DFT (PBEsol) gives intermetallic TiPd2Zn (P4/mmm, #123) a heat of formation of -0.6 eV per atom.
PBE+D3(BJ) predicts that Ga2TeSe (P3m1, #156) has a heat of formation of -0.4 eV per atom.
DFT (PBEsol) gives tantalum niobium vanadium nitride (TaNb2V3N6) (P-6, #174) a heat of formation of -1.3 eV per atom.
SevenNet-l3i5 (machine-learned potential) gives dysprosium cobalt silicide (DyCoSi) (Pnma, #62) a heat of formation of -0.7 eV per atom.
DFT (PBEsol) predicts that chromium iron cobalt oxide (Cr2FeCoO6) (R3, #146) has a heat of formation of -1.5 eV per atom.
DFT (PBE) predicts that spinel CoRh2O4 (remark: doubtful: it includes the strain energy of another functional's geometry) has a heat of formation of -0.8 eV per atom.
DFT (PBEsol) predicts that SiGeC2O8 (P1) has a heat of formation of -1.6 eV per atom.
rVV10 gives a sheet of SnZnSSe (R3m) (1 layer) (remark: doubtful: it includes the strain energy of another functional's geometry) a heat of formation of -0.5 eV per atom.
DFT (PBE) predicts that Sn4SiGe3O16 (Imm2, #44) has a heat of formation of -1.7 eV per atom.
PBE+D3(BJ) predicts that Cd3Hg3S3Te2Se (P31m) (remark: doubtful: it includes the strain energy of another functional's geometry) has a heat of formation of -0.3 eV per atom.
DFT (PBE) predicts that Al5P3Sb2 (C2, #5) has a heat of formation of -0.4 eV per atom.
DFT (LDA) gives Bi2Sb2S3TeSe2 (Pm, #6) (remark: doubtful: it includes the strain energy of another functional's geometry) a heat of formation of -0.3 eV per atom.